{"formula": "W", "sg": "Im-3m, No. 229", "case": "self-supporting film (orientation (110), thickness 1.12 nm), 5 atomic layers, with 7 H atoms/nm² adsorbed in an ordered layer on the top face", "xc": "RPBE on rescaled r2SCAN geometries", "remark": "not checked against measurements", "E_ads per H atom (vs. ½ H2, negative = exothermic, ZPE excluded) [eV]": -0.63}